DFT results

We ran DFT (r2SCAN) on a neutral tin antisite on the silicon site in orthorhombic ordered Sn0.5Ge1.5SiN4 (Imm2, orthorhombic) (28-atom cell) and found that its computed widest gap near the Fermi level is 2.469 eV and its computed gap between filled and empty levels is 2.469 eV.
When a 2D form of ordered W0.5Mo0.5Se2 is calculated with PET-OMat-S (machine-learned potential), the mean in-plane Young's modulus of the sheet is 96.98 N/m.